Simulation summary

## TiSi [Pnma, No. 62], Ti interstitial, displacing one Si atom from its lattice site
PBEsol + defect scattering theory results
remark: not checked against measurements; only the initial slope, as a whole at.% may add far less; less reliable, as a host atom has left its site; it's magnetic in only some functionals
isotropic average of the dilute-limit defect resistivity per at.%: 113 μΩ cm per at.%